{"formula": "tetragonal intermetallic NbAg3Zn2", "sg": "P4/mmm, #123", "xc": "PET-OMat-S (machine-learned potential)", "atomic volume [Å3/atom]": 16.7}
{"formula": "rhombohedral bismuth ruthenium aluminum oxide (Bi2RuAlO6)", "sg": "R-3, #148", "case": "biaxial ε_∥ = +0.5%, (0001) plane", "xc": "PBEsol", "density of states within about 0.2 eV of the Fermi energy [states/eV per atom]": 0.444, "electron spin polarization in an energy window around E_F [%]": -86.77, "highest spin magnetic moment among all atomic sites [μB]": 0.721, "strain energy [meV atom⁻¹]": 0.608, "average in-plane normal stress (+ tensile, − compressive) [GPa]": 1.953}
{"formula": "rhombohedral lithium aluminum selenide", "sg": "R3m, #160", "xc": "RPA@r2SCAN", "enthalpy of formation [eV atom⁻¹]": -1.19}
{"formula": "rhombohedral AgF2H", "sg": "R-3m, #166", "case": "biaxial ε_∥ = -1%, (0001) plane", "xc": "PBEsol", "lattice parameter along the a axis [Å]": 3.656, "lattice parameter c [Å]": 14.24, "volumetric mass density [g/cm^3]": 4.441, "mean nearest-neighbor separation [Å]": 1.469, "shortest Ag nearest-neighbour distance [Å]": 2.442, "d_max from Ag to its first coordination shell [Å]": 2.442}
{"formula": "cubic intermetallic Ta2MoRe", "sg": "Fm-3m, #225", "xc": "rSCAN", "density of states within about 0.2 eV of the Fermi energy [states/eV per atom]": 0.470, "average electron speed at the Fermi level [10⁵ m/s]": 7.134}
{"formula": "tetragonal vanadium cobalt iridium silicide (V2CoIrSi2)", "sg": "P-4m2, #115", "case": "-1% uniaxial deformation along [110]", "xc": "r²SCAN", "calculated band gap [eV]": 0.41}
{"formula": "monoclinic Mn2CP2O2", "sg": "C2/m, #12", "xc": "r2SCAN+rVV10", "density of states within about 0.4 eV of the Fermi energy [states/eV per atom]": 0.317, "highest spin magnetic moment among all atomic sites [μB]": 3.695}
{"formula": "triclinic intermetallic AlCo2Cu4", "sg": "P1, #1", "xc": "MACE-MPA-0 (machine-learned potential)", "G_Hill [GPa]": 57.93, "Hill-averaged Young's modulus [GPa]": 153.1, "Voigt-Reuss-Hill Poisson ratio ν_VRH": 0.321, "polycrystalline longitudinal sound velocity [km s⁻¹]": 5.229, "transverse acoustic velocity v_T in polycrystalline form [km s⁻¹]": 2.685, "Debye temperature from elastic wave velocities [K]": 393.5}
{"formula": "tetragonal intermetallic Pd9Ni2Au", "sg": "P4/mmm, #123", "case": "pressurized to 6 GPa", "xc": "PBEsol", "magnetization M [μB per atom]": 0.27}
{"formula": "monoclinic C6N6Te3", "sg": "P2_1/m, #11", "xc": "HSE06+D3(BJ)", "remark": "doubtful", "calculated minimum vertical band gap [eV]": 0.854}
{"formula": "monoclinic W2TiS5Te", "sg": "Cm, #8", "case": "biaxial ε_∥ = +0.5%, (001) plane", "xc": "TASK", "calculated minimum vertical band gap [eV]": 0.634}
{"formula": "tetragonal cesium rhenium oxide (Cs3ReO4)", "sg": "I-42m, #121", "xc": "LDA", "remark": "doubtful: it includes the strain energy of another functional's geometry", "enthalpy of formation [eV atom⁻¹]": -1.90}